{"formula": "hydroxylated monoclinic HfO₂(1̄11) surface (2.3 terminal OH/nm², 2.3 bridging OH/nm²)", "case": "surface Hf atom (bonded to 6 O, and to I of the adsorbate; 1.6 Å below the adsorbate-free surface's top heavy atom; one of 3 alike) beside intact adsorbed HfI4, 0.76 nm⁻² coverage", "xc": "r2SCAN+rVV10", "remark": "at best metastable, as a reacted form is lower; a bond of the surface opens", "shortest bond length Hf-O [Å]": 2.02, "longest bond length Hf-O [Å]": 2.22, "bond length Hf-I (to the adsorbate) [Å]": 3.41}